Task: estimate the LDA result for monoclinic TaAs2 (C2/m) (remark: doubtful: it includes the strain energy of another functional's geometry).
Answer: ΔHf -0.51 eV atom⁻¹

Q: What does PET-OMat-S (machine-learned potential) give for tetragonal HfIn3 (I4/mmm)?
A: The ΔHf is -0.08 eV atom⁻¹.

Task: estimate the MS0 result for orthorhombic CrAu5 (Cmmm) (remark: doubtful: it includes the strain energy of another functional's geometry).
Answer: ΔHf -0.04 eV atom⁻¹

Task: estimate the HSE06 result for monoclinic Ti2WAl2Ga (C2/m).
Answer: ΔHf -0.29 eV atom⁻¹

Task: estimate the rev-vdW-DF2 result for Sn4S4Se3Te (P3m1).
Answer: ΔHf -0.37 eV atom⁻¹

Q: What does PET-OMat-S (machine-learned potential) give for trigonal Mn2Al4GaGe (P-3m1) (2/2 superlattice)?
A: The ΔHf is -0.14 eV atom⁻¹.

Task: estimate the r2SCAN+SOC result for orthorhombic Hf2Ti2In2AlGa (Pmm2) (1/1 superlattice).
Answer: ΔHf -0.36 eV atom⁻¹

Task: estimate the HSE06 result for tetragonal MoWB (P4/nbm) (2/2 superlattice).
Answer: ΔHf -0.31 eV atom⁻¹

Task: estimate the HSE06 result for rhombohedral Hf2GaB (R3m).
Answer: ΔHf -0.47 eV atom⁻¹

Task: estimate the PBEsol result for tetragonal MnCoN2 (P-4m2) (4/4 superlattice).
Answer: ΔHf -0.28 eV atom⁻¹

Q: What does TPSS give for tetragonal Hg2OTe (I-42d) (remark: doubtful: it includes the strain energy of another functional's geometry)?
A: The ΔHf is -0.10 eV atom⁻¹.

Q: What does SCAN+rVV10 give for rhombohedral SrCeN2 (R-3m) (remark: doubtful: it includes the strain energy of another functional's geometry)?
A: The ΔHf is -1.50 eV atom⁻¹.

Q: What does SevenNet-0 (machine-learned potential) give for tetragonal Co2InS2 (I4/mmm)?
A: The ΔHf is -0.32 eV atom⁻¹.

Task: estimate the WC result for tetragonal Y2TaNbO8 (I-4) (1/1 superlattice) (remark: doubtful: it includes the strain energy of another functional's geometry).
Answer: ΔHf -3.28 eV atom⁻¹

Q: What does rMS-RPBEl give for rhombohedral Pt3Cu2 (R-3m) (remark: doubtful: it includes the strain energy of another functional's geometry)?
A: The ΔHf is -0.06 eV atom⁻¹.

Task: estimate the rev-vdW-DF2 result for orthorhombic AgAuF4 (Pmmn) (2/2 superlattice).
Answer: ΔHf -0.99 eV atom⁻¹

Task: estimate the PBEsol result for triclinic AgFeCl3I (P1).
Answer: ΔHf -0.60 eV atom⁻¹

Q: What does PBEsol give for Hf2Nb2C2SeS (P-6m2) (1 + 1 superlattice)?
A: The ΔHf is -1.11 eV atom⁻¹.

Q: What does r2SCAN give for tetragonal MgZnPb2Bi4 (P4/mmm) (1/1 superlattice) (remark: doubtful: it includes the strain energy of another functional's geometry)?
A: The ΔHf is 0.11 eV atom⁻¹.

Q: What does HSE06 give for tetragonal HfCu (P4/nmm)?
A: The ΔHf is -0.14 eV atom⁻¹.

Q: What does PBEsol give for rhombohedral PtAuAg2 (R-3m) (1/1 superlattice)?
A: The ΔHf is -0.04 eV atom⁻¹.

Task: estimate the TM result for monoclinic HfTiI5Br (Cm) (1/1 superlattice) (remark: doubtful: it includes the strain energy of another functional's geometry).
Answer: ΔHf -1.20 eV atom⁻¹

Task: estimate the r2SCAN+rVV10 result for HfNbCS (P-6m2) (remark: doubtful: it includes the strain energy of another functional's geometry).
Answer: ΔHf -1.31 eV atom⁻¹

Task: estimate the HSE06 result for monoclinic Ba2SrMgSe2S2 (P2/m) (2/2 superlattice).
Answer: ΔHf -1.97 eV atom⁻¹

Q: What does mBEEF give for orthorhombic PdPtB (Pmn2_1) (1/1 superlattice)?
A: The ΔHf is -0.29 eV atom⁻¹.

Q: What does HSE06 give for tetragonal Cu2TlInSe4 (I-4) (1/1 superlattice) (remark: doubtful: it includes the strain energy of another functional's geometry)?
A: The ΔHf is -0.46 eV atom⁻¹.

Q: What does PET-OMat-S (machine-learned potential) give for ZrVPt4Ga2 (P-3m1) (2 + 2 superlattice)?
A: The ΔHf is -0.70 eV atom⁻¹.

Q: What does PET-OMat-S (machine-learned potential) give for tetragonal Sc4Ru2LiCu (P4/mmm) (1/1 superlattice)?
A: The ΔHf is -0.39 eV atom⁻¹.

Q: What does PBEsol give for monoclinic CoPdSi2 (P2_1)?
A: The ΔHf is -0.52 eV atom⁻¹.

Task: estimate the MS-PBEl result for hexagonal LuScSe2 (P-6m2) (2/2 superlattice) (remark: doubtful: it includes the strain energy of another functional's geometry).
Answer: ΔHf -1.59 eV atom⁻¹

Task: estimate the WC result for orthorhombic RhPb2 (Cmce) (remark: doubtful: it includes the strain energy of another functional's geometry).
Answer: ΔHf -0.03 eV atom⁻¹

Task: estimate the r2SCAN result for orthorhombic CeAuSbBi (Pmm2) (remark: doubtful: it includes the strain energy of another functional's geometry).
Answer: ΔHf -0.69 eV atom⁻¹